First-principles data

monoclinic Au6CsFrSe4 (C2/m), +0.8% biaxial strain in the (010) plane by r2SCAN meta-GGA (remark: doubtful: it relaxed to a cell whose proportions differ from the given one's by over 8%) => hole effective mass (harmonic mean over directions) 0.615 m₀, E(ε) − E(0) 0.158 meV atom⁻¹, average in-plane normal stress (+ tensile, − compressive) 0.129 GPa
MgSc2SiO6 (R-3) by GGA-PBEsol => computed band gap 4.63 eV